- orthorhombic ZrTiSi4 (space group #38), (0 1 0) surface, slab thickness = 5.4 Å: PBE work function 4.39 eV
- Zn, (10-10) film, approximately 12 Å thick: LDA work function 4.56 eV
- monoclinic Co2AsSb (space group #8), (0 1 0) surface, slab thickness = 16.4 Å: r2SCAN work function 5.02 eV
- InGaO2, Cd on the In site (CdIn) in a sheet, 11.1% Cd substitution: PBE (remark: doubtful) work function 5.26 eV
- orthorhombic NbWMo (space group #42), (0 1 0) surface, slab thickness = 6.8 Å: PBE work function 4.69 eV
- tetragonal YMnAl (space group #129), (1 0 0) surface, slab thickness = 10.5 Å: PBEsol work function 3.68 eV
- cubic In (space group #229), (1 1 1) surface, slab thickness = 5.5 Å: PBE work function 4.08 eV [measured: In (I4/mmm): work function 4.09 eV (polycrystal, photoelectric effect)]
- Sb4S3Te3, Br on the Te site (BrTe) (site 1 of 3) in a sheet, 1/6 substitution: HSE06 (remark: doubtful) work function 4.93 eV